First-principles data

[r2SCAN] Fe2ZnGeN4 in Pc, monoclinic: volume per atom = 11.2 Å^3/atom
[r2SCAN+rVV10] SnHgAs2 in I-42d, tetragonal, (100) facet (remark: perhaps lowered by a distortion): surface energy = 0.57 J m⁻²
[HSE06, with r2SCAN's spin-orbit correction] BiSr2Ba2SbTe in P212121, orthorhombic: computed absorber band gap in the cell = 1.41 eV
[r2SCAN] K2Nb5O9 in P4/mmm: formation energy per atom = -2.56 eV per atom
[r2SCAN+rVV10] NO5P in P63/m, hexagonal: total magnetic moment per atom = 0.00 μB/atom
[HSE06] Ca2Mg3CdNiS7 in P1: computed smallest valence-to-conduction band separation at the same k-point = 3.05 eV
[r2SCAN+rVV10] GeSi2Te5 in P21/c: density ρ = 4.83 g/cc, formation energy with respect to competing phases = 19 meV per atom, cohesion energy = 3.34 eV per atom
[r2SCAN] ZnGeC in P-1, triclinic: total magnetic moment per atom = 0.00 μB/atom